Calculated properties

Calculations on a neutral Ti vacancy (site 2 of 2) in Ti3C2O (C2/m) (36-atom cell, from the pure elements) with BEEF-vdW (remark: doubtful: it includes the strain energy of another functional's geometry) yield a formation energy of 4.58 eV.

With r²SCAN+D3(BJ), we obtain for the neutral Al vacancy in AlB6N7 (C2, No. 5) (pure-element reservoirs, 56-atom supercell) a formation energy of 6.83 eV.